First-principles data

orthorhombic RbBaSbO4 in P212121 by r2SCAN => ρ 5.02 g/cm3, energy above the convex hull of competing phases 16 meV per atom, energy of cohesion 4.49 eV atom⁻¹
rhombohedral indium nitride InN in R3m by r2SCAN+rVV10 => ρ 6.91 g/cm3, energy above the convex hull of competing phases -121 meV per atom, energy of cohesion 3.85 eV atom⁻¹; vs experiment: InN (P63mc): cohesive energy 3.86 eV per atom (heats of formation); InN (wurtzite, P63mc): density 6.78 g/cm³
monoclinic zirconium nitride Zr3N4 in P21/m by PBEsol => ρ 6.31 g/cm3, energy above the convex hull of competing phases 61 meV per atom, DOS at the Fermi level 0.21 per eV per atom; vs experiment: Zr3N4 (cubic (c-Zr3N4), I-43d): density 7.15 g/cm³
monoclinic MgIn10Se10S6 in C2/m by r2SCAN+rVV10 => ρ 5.31 g/cm3, energy of cohesion 3.47 eV atom⁻¹
orthorhombic barium indium telluride BaIn2Te4 in Cccm by r2SCAN+rVV10 => ρ 5.51 g/cm3, energy above the convex hull of competing phases -56 meV per atom, energy of cohesion 3.46 eV atom⁻¹
monoclinic Fe23RuTeS47 in Pm by r2SCAN => ρ 5.06 g/cm3, energy above the convex hull of competing phases 26 meV per atom, energy of cohesion 4.02 eV atom⁻¹
monoclinic nickel gallium silicide Ni4GaSi7 in Cm by r2SCAN => ρ 5.42 g/cm3, energy above the convex hull of competing phases 73 meV per atom, energy of cohesion 4.82 eV atom⁻¹, DOS at the Fermi level 0.20 per eV per atom
orthorhombic cobalt germanide CoGe in Pnma by r2SCAN => ρ 8.37 g/cm3, energy of cohesion 4.41 eV atom⁻¹; vs experiment: CoGe (Ni3Sn4 type, C2/m): density 8.24 g/cm³ (pycnometric)
trigonal cobalt tantalum selenide Co20TaSe42 in P-3 by r2SCAN+rVV10 => ρ 6.81 g/cm3, energy above the convex hull of competing phases 59 meV per atom, energy of cohesion 3.85 eV atom⁻¹, DOS at the Fermi level 0.46 per eV per atom
monoclinic cesium lithium aluminum oxide CsLi2Al3O6 in P21/m, no spin by r2SCAN => ρ 3.90 g/cm3, energy of cohesion 5.39 eV atom⁻¹
BaCu2GeSe2S2 in P3121 by r2SCAN => ρ 4.97 g/cm3, energy above the convex hull of competing phases 18 meV per atom, energy of cohesion 3.98 eV atom⁻¹
orthorhombic lanthanum scandium sulfide LaSc4S6 in Cmcm by r2SCAN => ρ 3.88 g/cm3, energy above the convex hull of competing phases 15 meV per atom, energy of cohesion 5.68 eV atom⁻¹, DOS at the Fermi level 0.36 per eV per atom
NiW5Mo2S14 in P1 by r2SCAN+rVV10 => ρ 6.97 g/cm3, energy above the convex hull of competing phases 23 meV per atom, energy of cohesion 5.51 eV atom⁻¹
trigonal CuHf8C4S8 in P3m1 by r2SCAN => ρ 8.00 g/cm3, energy above the convex hull of competing phases 75 meV per atom, energy of cohesion 6.59 eV atom⁻¹, DOS at the Fermi level 0.16 per eV per atom
trigonal cesium copper palladium selenide CsCuPd3Se4 in P3m1 by r2SCAN+rVV10 => ρ 5.02 g/cm3, energy above the convex hull of competing phases 160 meV per atom, energy of cohesion 3.64 eV atom⁻¹
RbWO3 in Pm-3m by r2SCAN => ρ 8.44 g/cm3, energy above the convex hull of competing phases 83 meV per atom, energy of cohesion 5.67 eV atom⁻¹, DOS at the Fermi level 0.20 per eV per atom
tetragonal beryllium thorium nitride Be4ThN4 in I422 by r2SCAN => ρ 5.36 g/cm3, energy above the convex hull of competing phases 303 meV per atom, energy of cohesion 5.54 eV atom⁻¹
hexagonal CsC7Bi3 in P-6 by r2SCAN+rVV10 => ρ 5.46 g/cm3, energy of cohesion 5.72 eV atom⁻¹, DOS at the Fermi level 0.35 per eV per atom
NiGeSi3B28As30 in Cm by r2SCAN => ρ 5.15 g/cm3, energy of cohesion 4.55 eV atom⁻¹
rhombohedral AlSi3AsSe6 in R3m by r2SCAN+rVV10 => ρ 3.67 g/cm3, energy above the convex hull of competing phases 84 meV per atom, energy of cohesion 3.88 eV atom⁻¹
orthorhombic beryllium tungsten nitride Be3WN4 in Pmn21 by r2SCAN => ρ 6.23 g/cm3, energy above the convex hull of competing phases -10 meV per atom, energy of cohesion 5.79 eV atom⁻¹
monoclinic titanium platinum gold carbide Ti12Pt2Au4C9 in C2/m by r2SCAN => ρ 9.14 g/cm3, energy above the convex hull of competing phases 32 meV per atom, energy of cohesion 6.40 eV atom⁻¹, DOS at the Fermi level 0.27 per eV per atom
triclinic gallium niobium oxide Ga4Nb3O14 in P-1 by r2SCAN => ρ 5.62 g/cm3, energy above the convex hull of competing phases 80 meV per atom, energy of cohesion 5.72 eV atom⁻¹
cubic Ta-Pt compound TaPt3 in Pm-3m by r2SCAN => ρ 20.32 g/cm3, energy above the convex hull of competing phases 200 meV per atom, energy of cohesion 6.82 eV atom⁻¹, DOS at the Fermi level 1.31 per eV per atom